| Formula | Space group | System | Theory | Remark | Result |
|---|---|---|---|---|---|
| RbNaO | P4/nmm | - | r2SCAN+rVV10 | - | magnetic moment 0.00 μB per atom |
| Zr4CuP | P4/mcc | - | DFT-PBEsol | - | compression modulus 132 GPa |
| La2Sc2O | P4/mmm | - | DFT-r2SCAN | - | average volume per atom 24.2 A^3/atom |
| Cd3PI2Cl | Pm | carriers: both | DFT-HSE06 | - | effective mass m* of electrons along the axis of smallest mass from the HSE06 hybrid functional 0.21 m₀; me* (HSE06, heaviest direction) 0.24 m₀; density of states effective mass for electrons mde with the HSE06 hybrid functional 0.21 m₀; assured DOS mass md* for electrons from HSE06 0.21 m₀; HSE06 Fermi surface complexity factor for electrons 1; assured Fermi surface complexity factor for electrons from HSE06 1 |
| TaWN | P4/nmm | - | r2SCAN+rVV10 | - | maximum phonon frequency ω_max at the Gamma point (no NAC) 615 cm⁻¹ |
| Hf2AlN MAX phase | - | - | DFT-r2SCAN | - | phonon mean free path at 50% cumulative lattice thermal conductivity at 300 K (BTE, r2SCAN) 77.2 nm; four-phonon contribution to the total scattering rate of heat-carrying phonons at 300 K (BTE, r2SCAN) 7.0 % |
| Ni3RhSi4 | P21/m | start: r²SCAN | G0W0@r2SCAN | - | G0W0 quasiparticle lifetime of electrons 2 eV above the Fermi level 9.5 fs; G0W0 electron inelastic mean free path at 2 eV 4.9 nm; G0W0 hole lifetime at 2 eV 10.0 fs; hot-hole inelastic mean free path λh at 2 eV from one-shot GW 1.2 nm; G0W0 electron inelastic mean free path at 5 eV 1.8 nm |
| Ca2BN | P21/c | temperature: 300 | Boltzmann equation in PET-MAD, on a structure that the potential relaxed and DFT didn't | without scattering by electrons; metallic, and in good metals electrons carry most of the heat; the lattice part leaves out scattering by electrons, so may be too high | lattice contribution to the thermal conductivity along b at 300 K (Boltzmann transport, ML interatomic potential) 4.79 W/m·K; c-axis κ_lat at 300 K from Boltzmann transport with a machine-learned force field 10.07 W/m·K |